| compound | symmetry | experiment | method | remark | result |
|---|---|---|---|---|---|
| MnCoPt6 | No. 123 | - | DFT (r2SCAN) | - | DOS(E_F) 0.85 per eV per atom |
| Cu2MgGeTe4 | No. 121 | - | r²SCAN+rVV10 shifted to the HSE06 gap | - | static refractive index n(0) 3.28; electronic contribution to the dielectric constant 10.8; 589 nm refractive index 2.87; long-wavelength refractive-index anisotropy 0.219; birefringence at 589 nm 0.049; E_onset (direct absorption, α = 1/μm) 0.98 eV |
| K2BiPuS4 | No. 10 | - | r²SCAN+rVV10 | - | average Bader charge of K 0.80 e; average Bader charge of Bi 1.38 e; average Bader charge of Pu 1.83 e; average Bader charge of S -1.20 e |
| Rb2YbP2O7 | No. 15 | - | DFT (r2SCAN) | - | Yb 5d projected DOS at the Fermi level (states/eV per Yb atom) 0.00; Yb 4f projected DOS at the Fermi level (states/eV per Yb atom) 1.57; P 3p projected DOS at the Fermi level (states/eV per P atom) 0.001; O 2p projected DOS at the Fermi level (states/eV per O atom) 0.001 |
| YScC | No. 11 | - | r²SCAN+rVV10 | - | elastic constant C46 -9.0 GPa |
| La3CuN | No. 62 | - | DFT (r2SCAN) | - | average Bader charge of La 1.20 e; average Bader charge of Cu -1.78 e; average Bader charge of N -1.82 e |
| Y2RhPd3Ge4 | P-4m2 | - | DFT (r2SCAN) | - | per-atom electron population of the occupied Ge(4s) states 1.4; mean energy of the filled germanium 4s states measured from the Fermi level -9.16 eV; per-atom electron population of the occupied Ge(4p) states 2.9; mean energy of the filled germanium 4p states measured from the Fermi level -3.66 eV |
| monoclinic GeP | No. 12 | - | r²SCAN+rVV10 | - | calculated volume deformation potential of the minimum direct band gap 6.02 eV; bulk modulus under hydrostatic loading 19.4 GPa |
| Hf3ZrAs4 | P3m1 | - | DFT (r2SCAN) | metallic, and in good metals electrons carry most of the heat | Pugh's ratio B/G 1.85; longitudinal sound velocity v_L 4.86 km s⁻¹; shear-wave speed c_s 2.73 km s⁻¹; mean sound velocity v_m 3.03 km s⁻¹; Debye temperature (Θ_D) 333 K; minimum lattice thermal conductivity 0.78 W/mK |
| BaSn2S5 | No. 56 | BaSn2S5 (orthorhombic): density = 4.407 g/cm³ (single crystal, X-ray diffraction) | r²SCAN+rVV10 | - | rigidity modulus 20.9 GPa; Young's modulus 53.4 GPa; Poisson ratio 0.28; density ρ 4.39 g/cm3; bulk modulus under hydrostatic loading 37.4 GPa; A^U 1.0 |
| Rb2KAgF5 | No. 12 | - | hybrid DFT (HSE06) | - | calculated lowest direct bandgap 1.95 eV |
| Ca(N2H4)2(BH4)2 | C2/m | - | r²SCAN+rVV10 shifted to the HSE06 gap | - | E_onset (direct absorption, α = 1/μm) 7.35 eV; calculated blueshift of the absorption onset from the bandgap 0.11 eV; E_onset (direct absorption, α = 10/μm) 7.57 eV; α_direct at λ = 589 nm 0.00 per μm; maximum theoretical PV efficiency for a 0.5-micrometer-thick absorber (direct absorption only) 0.0 % |